DFT results

GGA-PBEsol gives W3VS7Te [P3m1] (spins ferromagnetic) (remark: doubtful: it includes the strain energy of another functional's geometry) an energy of formation of -0.83 eV/atom.
TM gives BaRh3Cu2 [P6/mmm] an energy of formation of 0.04 eV/atom.
PET-OMAD-S (machine-learned potential) predicts that Cd4Sb2S [I4/mmm] has an energy of formation of 0.10 eV/atom.
DFT-LDA predicts that trigonal Hf2TiV2Se10 [P-3m1] has an energy of formation of -1.00 eV/atom.
r2SCAN+rVV10 gives monoclinic HfPt2Se3Te3 [Cm] (remark: doubtful: it includes the strain energy of another functional's geometry) an energy of formation of -0.62 eV/atom.
DFT-LDA predicts that triclinic Cu2HgSnSe2Te2 [P1] (P1-type order, 50% pairs of dissimilar atoms) (remark: doubtful: it includes the strain energy of another functional's geometry) has an energy of formation of -0.04 eV/atom.
MACE-MPA-0 (machine-learned potential) predicts that trigonal Co2AgCuAl6 [P3m1] has an energy of formation of -0.28 eV/atom.
r2SCAN meta-GGA gives monoclinic InB3As4 [Cm] an energy of formation of 0.27 eV/atom.